* InGaZnO4 (space group R3m), +0.5% biaxial strain in the (10-10) plane: hybrid DFT (HSE06) calculated lowest direct band-gap energy E_dir 2.910 eV [measured: unstrained InGaZnO4 (R-3m): band gap = 3.5 eV (single crystal)]
* cubic Zn2CdZr (space group F-43m): DFT (PBEsol) (remark: without LO-TO splitting) highest-frequency Γ mode without LO–TO splitting 191 cm-1
* RbTlPdF3Br (space group Pm): AM05 volume 23.4 A^3/atom
* tetragonal Al4CuAg3 (space group P4/mmm): MACE-MPA-0 (machine-learned potential) min. optical phonon freq. at Γ (imag. as negative) 27.43 cm-1
* zincite (ZnO), -0.5% uniaxial strain parallel to [1-100]: WC calculated electronic band gap 0.69 eV [measured: unstrained ZnO (P63mc): band gap = 3.4 eV (0 K)]
* hexagonal MoSe2 (space group P6_3mc): r2SCAN+rVV10 volumetric mass density 6.927 g/cm^3, avg. NN distance rNN 2.545 Å, a 3.296 Å, c lattice constant 12.94 Å, avg. NN distance at the Mo site (6 neighbors) 2.545 Å [measured: MoSe2 (hexagonal, P63/mmc): density = 6.9 g/cm³ (298 K)]
* TaP (space group I41md), -2.4% uniaxial strain along [110], other dimensions held: SG4 min. optical phonon freq. at Γ (imag. as negative) 148.2 cm-1
* HfZrS4 (space group P2/m), -1% uniaxial strain along [010]: HSE06+D3 volume 23.0 A^3/atom
* monoclinic GaAl2InAs2Sb2 (space group Pm), (010) biaxial strain, ε∥ = +1.5%, ε⊥ = 0: DFT (PBEsol) min. optical phonon freq. at Γ (imag. as negative) 41.43 cm-1
* Sr2PtAuZn2Si4 (space group C222): OFR2 volume 18.5 A^3/atom
* orthorhombic Sc3SiSe2 (space group Immm): hybrid DFT (HSE06) calculated electronic band gap 0.00 eV
* rhombohedral LaAuO2 (space group R-3m): WC volume 19.2 A^3/atom